We ran GGA-PBE on the ordered Ga0.25Al0.75P0.25As0.75(010) surface (space group Cm) (8.0 Å thick film) and found that its electron affinity χ is 4.2 eV.

We ran GGA-PBE on Nb2O8ScY (space group P2) (remark: doubtful: it includes the strain energy of another functional's geometry) and found that its heat of formation is -3.1 eV/atom.

We ran PBE+D3(BJ) on a neutral S vacancy (next to 3 Mo) in NbMoS2Se2 (space group P3m1) (24-atom cell) and found that its electronic density of states near the Fermi level (within about 0.4 eV) is 0.475 states/eV per atom.

When CSiZr2 (space group Pmc21) is calculated with GGA-PBEsol, the a-axis lattice constant is 3.391 Å, the b is 5.028 Å, the length of lattice vector c is 6.720 Å, the volumetric mass density is 6.450 g cm⁻³, the mean nearest-neighbor separation is 2.347 Å and the shortest interatomic distance is 2.146 Å.

When the ordered InAs0.8Sb0.2(11-20) surface (space group R3m) (8.7 Å thick film) is calculated with LAK, the IP is 5.1 eV.

We ran GGA-PBEsol on hafnium substituting for titanium in NbO6Sr2Ti (space group P4/mmm) (1 in every 4 substituted) (remark: doubtful: the cell's symmetry or starting geometry may have kept it from a lower structure) and found that its energy of substitution is -0.2 eV.

When the L11 CuNi(11-20) surface (space group R-3m) (7.4 Å thick film) is calculated with r²SCAN, the electronic density of states near the Fermi level (within about 0.2 eV) is 1.120 states/eV per atom.

We ran GGA-PBE on the ordered Mg0.5Zn0.5Se(10-10) surface (space group P63mc) (10.8 Å thick film) and found that its IP is 5.8 eV.

When a 2D form of ordered In0.5Ga0.5S0.5Se0.5 (space group P3m1) (layer number N = 1) is calculated with LDA, the IP is 6.0 eV.

When BiSSbTe2 (space group R3m) is calculated with PBE+D3(BJ) (remark: without LO-TO splitting), the highest Γ-point phonon frequency is 205 cm-1.

When the lithium niobate(001) surface (space group C2/c) (19.6 Å thick film) is calculated with GGA-PBEsol, the electron affinity χ is 3.5 eV. Experiment gives LiNbO3 (R3c) an electron affinity of 1.5 eV.

When C3Ge2Si4Sn (space group Imm2) is calculated with GGA-PBE, the avg. distance from C to its 4 NNs is 2.041 Å.